Computed values

hybrid DFT (HSE06) predicts that rhombohedral Ni5CuSb2 (R-3m, rhombohedral) (remark: doubtful: it includes the strain energy of another functional's geometry) has a formation energy of -0.18 eV/atom.